An O atom (neighbours Ga at 1.86 Å (which has 4 O), Zn at 1.91 Å (4 O), In at 2.03 Å (5 O); 2.88 Å from the defect) at an O vacancy holding one H (charge -1; as H on metal; the missing O was bonded to 1 In, 1 Ga and 2 Zn; nearest metals In at 1.6 Å, Ga at 1.6 Å, Zn at 2.5 Å, Ga at 2.9 Å and Zn at 2.9 Å) in amorphous In-Ga-Zn oxide (In:Ga:Zn = 1:1:2) was studied in HSE06 on r2SCAN geometries (remark: such values missed their lab check; a learned potential made the glass; metals trap two of the electrons, and in HSE06 such forms are almost never as stable as charge +1), where its C_Q(¹⁷O) equals 5.60 MHz and its asymmetry η$_{Q}$ of the quadrupole coupling tensor equals 0.14.

An O atom (bonded to 4 In; 3.86 Å from the defect) at interstitial H (charge -1; as H on metal; nearest metals In at 1.7 Å, In at 1.8 Å, In at 2.7 Å, Zn at 3.4 Å and Zn at 3.6 Å) in amorphous In-Zn oxide (In:Zn = 5:1) was studied in LAK on r2SCAN geometries (remark: such values missed their lab check; a learned potential made the glass; usually not the lowest form at this charge), where its C_Q(¹⁷O) equals 1.36 MHz.

Within r²SCAN, an O atom (bonded to 1 In, 2 Ga and 1 Zn; 3.03 Å from the defect) at an O vacancy holding one H (charge +1; as H on metal; the missing O was bonded to 3 In; nearest metals In at 2.1 Å, In at 2.2 Å, In at 2.6 Å, Ga at 2.7 Å and Ga at 3.2 Å) in amorphous 2:1:3 indium-gallium-zinc oxide (remark: such values missed their lab check; a learned potential made the glass) is found to have a C_Q(¹⁷O) of -2.05 MHz and an asymmetry η$_{Q}$ of the quadrupole coupling tensor of 0.46.

An O atom (bonded to 3 Ga; 3.87 Å from the defect) at an O vacancy with one H 2.2 Å away (charge -1; as H on metal; the missing O was bonded to 3 Ga; the metals nearest to the vacant site are Ga at 1.5 Å, Ga at 1.6 Å, Ga at 2.2 Å, In at 3.2 Å and Ga at 3.4 Å) in amorphous In-Ga oxide (In:Ga = 1:5) was studied in r²SCAN (remark: such values missed their lab check; a learned potential made the glass; metals trap two of the electrons, and in HSE06 such forms are almost never as stable as charge +1), where its C_Q(¹⁷O) equals 5.76 MHz and its asymmetry η$_{Q}$ of the quadrupole coupling tensor equals 0.16.

An O atom (bonded to 2 In, 1 Ga and 1 Zn; 3.33 Å from the defect) at an O vacancy with one H 3.4 Å away (charge -1; as H on metal; the missing O was bonded to 3 In and 1 Zn; the metals nearest to the vacant site are Ga at 1.6 Å, In at 1.7 Å, In at 2.4 Å, Zn at 3.0 Å and In at 3.6 Å) in amorphous 2:1:1 indium-gallium-zinc oxide was studied in HSE06 on r2SCAN geometries (remark: such values missed their lab check; a learned potential made the glass; metals trap two of the electrons, and in HSE06 such forms are almost never as stable as charge +1), where its C_Q(¹⁷O) equals -1.29 MHz.

An O atom (bonded to 4 In; 3.11 Å from the defect) at interstitial H (charge +1; as a hydroxyl; nearest metals Zn at 2.3 Å, Zn at 2.5 Å, In at 2.8 Å, In at 2.8 Å and In at 3.0 Å) in amorphous In-Zn-O with In:Zn = 1:3 was studied in r²SCAN (remark: such values missed their lab check; a learned potential made the glass; includes a lasting rearrangement of the glass), where its C_Q(¹⁷O) equals -2.01 MHz and its asymmetry η$_{Q}$ of the quadrupole coupling tensor equals 0.11.

Within r²SCAN, an O atom (bonded to 2 In and 1 Ga; 2.76 Å from the defect) at interstitial H (charge +1; as a hydroxyl; nearest metals Ga at 2.2 Å, Ga at 2.5 Å, In at 2.7 Å, In at 2.8 Å and Ga at 2.8 Å) in amorphous In-Ga-O with In:Ga = 2:1 (remark: such values missed their lab check; a learned potential made the glass) is found to have a C_Q(¹⁷O) of 4.46 MHz and an asymmetry η$_{Q}$ of the quadrupole coupling tensor of 0.29.

An O atom (bonded to 1 In and 3 Zn; 3.33 Å from the defect) at an O vacancy holding one H (charge -1; as H on metal; the missing O was bonded to 1 In, 1 Ga and 1 Zn; nearest metals Ga at 1.8 Å, Zn at 2.5 Å, In at 2.6 Å, Zn at 3.0 Å and In at 3.5 Å) in amorphous 4:2:3 indium-gallium-zinc oxide was studied in r²SCAN (remark: such values missed their lab check; a learned potential made the glass; it may ionize in a larger cell; metals trap two of the electrons, and in HSE06 such forms are almost never as stable as charge +1), where its C_Q(¹⁷O) equals 1.02 MHz and its asymmetry η$_{Q}$ of the quadrupole coupling tensor equals 0.61.

Within HSE06 on r2SCAN geometries, an O atom (bonded to 4 Zn; 3.59 Å from the defect) at interstitial H (charge +1; as a hydroxyl; nearest metals Zn at 2.2 Å, Zn at 2.4 Å, Zn at 2.4 Å, Zn at 2.7 Å and In at 2.7 Å) in amorphous In-Zn-O with In:Zn = 1:5 (remark: such values missed their lab check; a learned potential made the glass; includes a lasting rearrangement of the glass) is found to have a C_Q(¹⁷O) of 2.92 MHz.

An O atom (bonded to 2 Ga and 1 Zn; 3.70 Å from the defect) at an O vacancy holding one H (charge +1; as H on metal; the missing O was bonded to 2 Ga and 1 Zn; nearest metals Ga at 1.9 Å, Ga at 1.9 Å, Zn at 2.3 Å, Zn at 3.6 Å and Zn at 3.7 Å) in amorphous 1:4:1 indium-gallium-zinc oxide was studied in LAK on r2SCAN geometries (remark: such values missed their lab check; a learned potential made the glass), where its C_Q(¹⁷O) equals 5.18 MHz.

Within r²SCAN, an O atom (bonded to 2 In and 1 Ga; 3.61 Å from the defect) at an O vacancy (charge +2; the missing O was bonded to 3 In; nearest metals In at 2.0 Å, In at 2.3 Å, In at 2.4 Å, Ga at 3.1 Å and Ga at 3.4 Å) in amorphous 3:2:1 indium-gallium-zinc oxide (remark: such values missed their lab check; a learned potential made the glass) is found to have a C_Q(¹⁷O) of 5.48 MHz and an asymmetry η$_{Q}$ of the quadrupole coupling tensor of 0.35.

An O atom (bonded to 1 In and 2 Ga; 3.77 Å from the defect) at interstitial H (charge -1; as a hydroxyl; nearest metals Ga at 2.3 Å, Ga at 2.4 Å, In at 2.7 Å, In at 2.8 Å and In at 3.0 Å) in amorphous 2:3:1 indium-gallium-zinc oxide was studied in LAK on r2SCAN geometries (remark: such values missed their lab check; a learned potential made the glass; metals trap two of the electrons, and in HSE06 such forms are almost never as stable as charge +1; includes a lasting rearrangement of the glass), where its C_Q(¹⁷O) equals 3.83 MHz.

An O atom (bonded to 1 Ga and 3 Zn; 3.16 Å from the defect) at an O vacancy with one H 2.6 Å away (charge -1; as H on metal; the missing O was bonded to 4 Zn; the metals nearest to the vacant site are Zn at 1.5 Å, Zn at 1.6 Å, Zn at 1.8 Å, Zn at 2.1 Å and Zn at 3.5 Å) in amorphous Ga-Zn oxide (Ga:Zn = 1:2) was studied in HSE06 on r2SCAN geometries (remark: such values missed their lab check; a learned potential made the glass; metals trap two of the electrons, and in HSE06 such forms are almost never as stable as charge +1), where its C_Q(¹⁷O) equals -2.25 MHz.

Within LAK on r2SCAN geometries, an O atom (bonded to 2 In and 1 Ga; 3.22 Å from the defect) at an O vacancy (charge 0; the missing O was bonded to 1 In, 1 Ga and 1 Zn; nearest metals Ga at 1.6 Å, In at 1.6 Å, Zn at 2.0 Å, In at 3.3 Å and Zn at 3.4 Å) in amorphous 2:1:2 indium-gallium-zinc oxide (remark: such values missed their lab check; a learned potential made the glass) is found to have a C_Q(¹⁷O) of 4.42 MHz.

An O atom (bonded to 3 In and 1 Ga; 2.51 Å from the defect) at interstitial H (charge -1; as a hydroxyl; nearest metals Ga at 2.4 Å, Ga at 2.4 Å, In at 3.0 Å, In at 3.0 Å and Zn at 3.3 Å) in amorphous In-Ga-Zn oxide (In:Ga:Zn = 3:1:1) was studied in r²SCAN (remark: such values missed their lab check; a learned potential made the glass; metals trap two of the electrons, and in HSE06 such forms are almost never as stable as charge +1; includes a lasting rearrangement of the glass), where its C_Q(¹⁷O) equals -2.74 MHz and its asymmetry η$_{Q}$ of the quadrupole coupling tensor equals 0.86.

An O atom (bonded to 3 Ga; 3.00 Å from the defect) at an O vacancy (charge +2; the missing O was bonded to 3 Ga; nearest metals Ga at 2.0 Å, Ga at 2.1 Å, Ga at 2.7 Å, Ga at 2.7 Å and Zn at 3.2 Å) in amorphous Ga-Zn-O with Ga:Zn = 5:1 was studied in HSE06 on r2SCAN geometries (remark: such values missed their lab check; a learned potential made the glass), where its C_Q(¹⁷O) equals 5.04 MHz.

Within HSE06 on r2SCAN geometries, an O atom (bonded to 2 Ga and 1 Zn; 3.68 Å from the defect) at interstitial H (charge -1; as a hydroxyl; nearest metals Zn at 2.4 Å, Ga at 2.4 Å, Zn at 2.4 Å, Zn at 2.6 Å and Ga at 3.2 Å) in amorphous Ga-Zn-O with Ga:Zn = 1:1 (remark: such values missed their lab check; a learned potential made the glass; metals trap two of the electrons; includes a lasting rearrangement of the glass) is found to have a C_Q(¹⁷O) of 4.95 MHz.

Within HSE06 on r2SCAN geometries, an O atom (bonded to 4 In; 3.27 Å from the defect) at interstitial H (charge -1; as H on metal; nearest metals In at 1.8 Å, In at 2.1 Å, Zn at 3.0 Å, In at 3.1 Å and In at 3.4 Å) in amorphous 4:1:1 indium-gallium-zinc oxide (remark: such values missed their lab check; a learned potential made the glass; usually not the lowest form at this charge) is found to have a C_Q(¹⁷O) of 2.49 MHz.

Within LAK on r2SCAN geometries, an O atom (bonded to 3 Ga; 2.74 Å from the defect) at interstitial H (charge -1; as a hydroxyl; nearest metals Ga at 2.4 Å, Ga at 2.6 Å, Ga at 3.0 Å, Ga at 3.4 Å and Ga at 3.4 Å) in amorphous Ga2O3 (remark: such values missed their lab check; a learned potential made the glass; metals trap two of the electrons; includes a lasting rearrangement of the glass) is found to have a C_Q(¹⁷O) of 5.29 MHz.

Within r²SCAN, an O atom (bonded to 1 In and 2 Ga; 3.33 Å from the defect) at an O vacancy with one H 3.9 Å away (charge -1; as H on metal; the missing O was bonded to 2 Ga and 1 Zn; the metals nearest to the vacant site are Ga at 1.3 Å, Ga at 2.1 Å, In at 2.1 Å, Ga at 3.3 Å and Ga at 3.4 Å) in amorphous 1:2:1 indium-gallium-zinc oxide (remark: such values missed their lab check; a learned potential made the glass; metals trap two of the electrons, and in HSE06 such forms are almost never as stable as charge +1) is found to have a C_Q(¹⁷O) of 4.58 MHz and an asymmetry η$_{Q}$ of the quadrupole coupling tensor of 0.33.

Within r²SCAN, an O atom (bonded to 1 In, 1 Ga and 1 Zn; 3.04 Å from the defect) at interstitial H (charge -1; as H on metal; nearest metals Ga at 1.7 Å, Zn at 1.7 Å, Zn at 2.7 Å, Ga at 3.3 Å and Ga at 3.3 Å) in amorphous InGaZnO$_{4}$ (a-InGaZnO$_{4}$) (remark: such values missed their lab check; a learned potential made the glass; usually not the lowest form at this charge; includes a lasting rearrangement of the glass) is found to have a C_Q(¹⁷O) of 5.13 MHz and an asymmetry η$_{Q}$ of the quadrupole coupling tensor of 0.57.

Within r²SCAN, an O atom (bonded to 1 In and 3 Zn; 2.98 Å from the defect) at interstitial H (charge -1; as H on metal; nearest metals Zn at 1.6 Å, Zn at 1.8 Å, Zn at 2.5 Å, In at 2.9 Å and Zn at 3.3 Å) in amorphous In-Zn-O with In:Zn = 1:2 (remark: such values missed their lab check; a learned potential made the glass; usually not the lowest form at this charge; the sign means little, as η is near 1) is found to have a C_Q(¹⁷O) of -0.65 MHz and an asymmetry η$_{Q}$ of the quadrupole coupling tensor of 0.95.

Within HSE06 on r2SCAN geometries, an O atom (bonded to 2 Ga and 1 Zn; 2.86 Å from the defect) at interstitial H (charge -1; as H on metal; nearest metals Zn at 1.7 Å, Zn at 1.8 Å, Zn at 2.9 Å, Zn at 3.0 Å and Ga at 3.1 Å) in amorphous Ga-Zn oxide (Ga:Zn = 1:5) (remark: such values missed their lab check; a learned potential made the glass; usually not the lowest form at this charge) is found to have a C_Q(¹⁷O) of 5.69 MHz.

An O atom (bonded to 3 Ga; 2.79 Å from the defect) at an O vacancy (charge +2; the missing O was bonded to 2 Ga and 1 Zn; nearest metals Ga at 1.9 Å, Ga at 2.2 Å, Zn at 2.5 Å, Ga at 3.4 Å and Ga at 3.5 Å) in amorphous Ga-Zn-O with Ga:Zn = 2:1 was studied in LAK on r2SCAN geometries (remark: such values missed their lab check; a learned potential made the glass), where its C_Q(¹⁷O) equals 4.01 MHz.